substitutional Cl on the Al site at the Σ5(210)[001] symmetric tilt grain boundary of CsCl-type RuAl, 2.51 solute atoms per nm²
functional: r²SCAN
d_min(Cl-Ru): 2.41 Å
d_min(Cl-Al): 2.61 Å
shortest Cl–Cl interatomic distance: 2.98 Å
net atomic charge of the Cl solute from Bader analysis: -0.64 e
normal expansion relative to the clean grain boundary: 0.09 Å